crystal, space group, case, theory, remark, result
bare monoclinic ZrO2(-111), -, "F atom (bonded to Xe, and to Zr of the surface) of intact adsorbed XeF2, coverage 0.75 per nm²", r²SCAN+rVV10, "at best metastable, as a reacted form is lower", bond length d(F-Xe) 2.09 Å; F(adsorbate)-Zr(surface) bond distance 2.29 Å; Δz above the uppermost heavy atom of the adsorbate-free surface 1.2 Å
aqueous oxidation of the Si-B bond of SiH2(OH)-BH3⁻ (a cluster model of boron-doped silicon) by H2O2 with NH3, -, "3 additional explicit water molecules, 1 M preassociated etchant, single-step oxidation", r²SCAN-D4/SMD//B3LYP-D4, this method missed its lab check, "Gibbs free energy of the reactant complex relative to the separated reactants at 25 °C 14.4 kJ mol⁻¹; ΔG‡ relative to separated reactants (Si-O and B-O forming, Si-B and O-O breaking, 25 °C) 62.2 kJ mol⁻¹; ΔG of the product complex vs. separated reactants (25 °C) -460.6 kJ mol⁻¹"
Ir, Fm-3m, "Ir-site Ar impurity at the 60° dislocation (b = 1/2⟨110⟩), dislocation with b = 1/2⟨110⟩ lying along ⟨110⟩ in the (111) slip plane, defect–image distance 8.1 Å along the line", GGA-PBEsol, -, lowest-energy site to core center distance 3.6 Å
Si(100)-(2×1):F with one F on each dimer atom, -, "etch step (*Si)2(*SiF)SiF + F(g) → (*Si)(*SiF)SiF2 + *Si• (F• breaking the Si-Si back bond), A = 1.18 nm² per surface cell", HSE06-D3(BJ)//r²SCAN+rVV10 with a ωB97M-V cluster correction, not checked against measurements; the path was followed in a higher electronic state, reaction energy from the separated reactants to the product -3.59 eV
Ti atom inserted into amorphous HfAl2O5, -, mean of per-cell minimum-energy sites, r²SCAN, not checked against measurements; a learned potential made the glass; an electronic state is unsure, (+3/0) charge transition level above the VBM 3.72 eV
BAs, F-43m, "interstitial Li at the As core of the 30° Shockley partial, Burgers vector 1/6⟨112⟩, line along ⟨110⟩, glide plane (111), core structure: glide set, with its core atoms paired along the line, one defect per 13.5 Å of line", r²SCAN, -, "shortest bond length of Li at the dislocation core in the -1 charge state 2.26 Å; net atomic charge of Li at the dislocation core from Löwdin population analysis, charge state -1 0.78 e; distance of the lowest-energy site from the dislocation core centre, charge state -1 0.3 Å; percentage excess in Voronoi volume, in the pristine core, at its preferred site in charge state -1 8.2 %"
"thermal ALD of MoSi2 on Si-terminated tetragonal MoSi2(112) from Mo(N(CH3)2)4, then SiCl4, then H2", -, "doses: 10 Pa for 2 s then 100 Pa for 10 s then 100 Pa for 10 s, with 5 s purges", a mean-field microkinetic model on r²SCAN+rVV10//rev-vdW-DF2 (worse than guessing on published processes), "this model missed its lab check; growth from the precursor alone may be false; the model has no sink for the precursor's carbon, so any that stays limits growth; unlimited, CVD-like growth from an endless supply of gas, off the film's composition", net Si GPC at 400 °C 0.012 atoms/nm²
two-HF pathway for Si–N cleavage in the Si(CH3)2(NH2)-NHSiH3 model of SiCN in aqueous solution, -, "with 3 extra water molecules treated explicitly, 1 mol L⁻¹ preassembled etchant, via an associative pathway", ωB97M-V/C-PCM//B3LYP-D4, this method missed its lab check; the change with temperature is unreliable; ωB97M-V's Si-N barriers are far below those from measured etch rates, per-bond log10 TST rate (rate in s⁻¹) for 1 M preassociated etchant at T = 80 °C 7.1
near-interfacial O_i defect in an a-Al2O3/a-InGa3Zn2O8 stack, -, "depth 0.2 Å in a-Al2O3 from interface 1, q = +1: 1 Ga and 1 O neighbours, q = -2: 2 Ga and 1 Zn neighbours", r²SCAN, one site in one model; the same calculation in HSE06 missed its lab check, +1/0 trap level above the valence band edge of amorphous InGa3Zn2O8 0.73 eV
[Ta(C9H6NO)(OH)4] in water, -, "distorted octahedral, singlet, ligand bound by 1 phenolic O and 1 ring N; ligand, in any protonation state: 8-hydroxyquinolinate", ωB97M-V/SMD//B3LYP-D4 with no outer waters, -, Ta IAO atomic charge 1.97 e; intrinsic atomic orbital charge on the 8-hydroxyquinolinate ligand -0.32 e; mean IAO partial charge on the OH ligands -0.41 e; partial charge on the most positive H atom from intrinsic atomic orbital analysis 0.419 e
ZnO, -, "Zn self-interstitial next to N at the O position, most stable configuration of each charge state", r²SCAN, not checked against measurements, "algebraically smallest eigenvalue of P_ij, the elastic dipole tensor, in the +1 charge state with E_F at the valence-band edge (positive if the crystal expands) 10.5 eV; middle principal elastic dipole moment at charge +1, Fermi level at VBM (sign convention: positive expands the crystal) 13.5 eV; highest principal component of the elastic dipole tensor, P_max (charge state +1, Fermi level at the valence band maximum, positive for expansion of the host) 14.5 eV"
C2H4 adsorption complex on clean Ti(0001), -, "adsorbed without dissociation, 0.84/nm²", vdW-DF2, "at best metastable, as a reacted form is lower in r2SCAN+rVV10", shortest bond length between an C atom of the adsorbate and an Ti atom of the surface 2.25 Å
silicon dangling bond (three carbon neighbors) with added oxygen near the interface between SiO2 and the polar faces of 4H-SiC (model 3), -, "depth 0.7 Å in the 4H-SiC, SiO2 on Si-face (0001), interface 1", TASK, one site in one model; one charge is only metastable; a lower structure may be missing; the passivant also bonds to other atoms; the defect moves or rebonds away from this site; the same calculation in HSE06 missed its lab check, +1/0 CTL referenced to the 4H-SiC VBM -0.89 eV
bare TiN(100) surface, -, "B atom (in B2H5; bonded to 3 H and B, and to Ti of the surface) of the adsorbed product of the step B2H6 → H* + B2H5* (B2H6 dissociates at its B-H bond), coverage = 0.86/nm2", r²SCAN+rVV10, the product may have lower forms, minimum B–H bond length 1.24 Å; maximum bond distance r_max(B–H) 1.32 Å; r(B-B) 1.75 Å; B(adsorbate)-Ti(surface) bond distance 2.32 Å; Δz above the uppermost heavy atom of the adsorbate-free surface 2.1 Å
"indium gallium oxide (amorphous, 2 In per 1 Ga)", -, "O atom (bonded to 3 In and 1 Ga; 2.82 Å from the defect) at interstitial H (charge -1; as H on metal; nearest metals In at 1.9 Å, In at 1.9 Å, Ga at 2.6 Å, In at 3.2 Å and Ga at 3.3 Å)", LAK on r²SCAN geometries, such values missed their lab check; a learned potential made the glass; usually not the lowest form at this charge; includes a lasting rearrangement of the glass, C_Q(¹⁷O) 2.91 MHz
"Mg-Hf co-doped h-BN-like GaN (8.33% Mg, 8.33% Hf of cation sites), constrained to be planar", -, "-2% biaxial strain relative to the wurtzite phase's (0001) plane, one Ga40Mg4Hf4N48 SQS cell", HSE06 on r²SCAN+rVV10 geometries, this method missed its lab check, calculated E_g (counting any defect levels) 3.0 eV